crystal & system & functional & remark & band position (harmonic approximation) [cm⁻¹] \\
\hline
α-cristobalite SiO$_{2}$(101) slab bearing 4.9 single silanols (≡Si-OH) per square nanometer of surface & band of the O-H stretch of hydrogen-bonded OH bonded to Si (one mode per cell) at the reacting site before the step Hf-O-H* + Ti(OMe)4 → Hf-O-Ti(OMe)3* + MeOH (earlier: HfCl4 binds at O-H and loses Cl as HCl, then H2O replaces the grafted group's Cl with OH, releasing HCl (three times)), 1.6 nm² per periodic cell & rev-vdW-DF2 & such values missed their lab check in r2SCAN+rVV10 & 3229 \\